Computed values

crystal; space group; system; functional; remark; result
rhombohedral InAlS3; R-3; tin dopant on an aluminum site, substitution level 1/6; r2SCAN0; doubtful; "total spin magnetic moment of the cell 0.500 μ_B; max. atomic spin moment m_s 0.125 μ_B"
monoclinic Ca4CTeI2 (010) surface; C2/m; 8.3 Å thick; GGA-PBE; -; EA 2.26 eV